## 4H-SiC, silicon antisite on the carbon site adjacent to magnesium at the silicon position, carbon and silicon sites both quasi-cubic, net magnetic moments of 2 and 1 μB for charge states +2 and +1 respectively, charge state +1 in a metastable configuration
HSE06 results
remark: one charge is never the lowest (negative U); it has rearranged away from the named sites; such energies were too low in their lab check
vertical luminescence energy for conduction-band electron capture, initial defect charge +2: 0.80 eV
E_abs for electron photoemission to the conduction band from q = +1 (vertical): 1.51 eV
photon energy of vertical emission on hole capture at charge +1, if radiative: 1.63 eV
E_abs for hole photoemission to the valence band from q = +2 (vertical): 2.34 eV

## InGaZnO4 [P2/m, No. 10], tin at the indium position adjacent to nitrogen at the oxygen position, In and O sites in an ordered cation arrangement, the In site with 6 O neighbours (mean distance 2.19 Å), the O site with 3 In + 1 Zn (mean distance 2.12 Å), net moment of 2 μB in charge state +2 and 1 μB in charge state +1, taking the metastable configuration of charge state +1
HISS results
remark: one charge is never the lowest (negative U); the pair isn't bound at some charges; such values missed their lab check
vertical luminescence energy for conduction-band electron capture, initial defect charge +2: 1.77 eV
E_abs for hole photoemission to the valence band from q = +2 (vertical): 2.28 eV

## bixbyite Y2O3, iron at the yttrium position, Y site with 6 O ligands, mean bond length 2.28 Å, net spin moment 4 μB when the charge is -1 and 3 μB when it is -2, metastable geometry at charge -1
HSE06 results
remark: the host also self-traps holes; such energies were too low in their lab check
photon energy of vertical emission on hole capture at charge -2, if radiative: 3.85 eV

## hexagonal La2O3, germanium at the lanthanum position, total magnetization (μB): 1 for q = 0, 0 for q = -1, metastable minimum for q = -1
r²SCAN results
remark: one charge is never the lowest (negative U); such energies were too low in their lab check
vertical luminescence energy for conduction-band electron capture, initial defect charge 0: 0.44 eV
E_abs for electron photoemission to the conduction band from q = -1 (vertical): 3.58 eV

## monoclinic HfO2 [P21/c, No. 14], nitrogen interstitial defect adjacent to titanium at the hafnium position, total magnetization (μB): 0 for q = +1, 1 for q = 0, metastable minimum for q = 0
r²SCAN results
remark: one charge is never the lowest (negative U); the host also self-traps holes; such energies were too low in their lab check
photon energy of vertical emission on hole capture at charge 0, if radiative: 2.26 eV
E_abs for hole photoemission to the valence band from q = +1 (vertical): 3.95 eV

## wurtzite AlN [P63mc, No. 186], technetium at the aluminum position, net magnetization 5 μB (q = -1), 4 μB (q = -2)
DD-r²SCAN results
remark: such values missed their lab check
vertical luminescence energy for conduction-band electron capture, initial defect charge -1: 0.11 eV
E_abs for electron photoemission to the conduction band from q = -2 (vertical): 1.74 eV
photon energy of vertical emission on hole capture at charge -2, if radiative: 4.91 eV
E_abs for hole photoemission to the valence band from q = -1 (vertical): 6.53 eV

## hafnon (HfSiO4), zinc at the hafnium position, net magnetization 1 μB (q = +1), 0 μB (q = 0)
HISS results
remark: the same atoms are lower as another defect; such values missed their lab check
vertical luminescence energy for conduction-band electron capture, initial defect charge +1: 5.51 eV
E_abs for hole photoemission to the valence band from q = +1 (vertical): 2.70 eV

## monoclinic ZrO2, nitrogen interstitial defect, net magnetization 1 μB (q = -2), 0 μB (q = -3)
r²SCAN results
remark: one charge is never the lowest (negative U); such energies were too low in their lab check
vertical luminescence energy for conduction-band electron capture, initial defect charge -2: 0.36 eV
E_abs for electron photoemission to the conduction band from q = -3 (vertical): 3.47 eV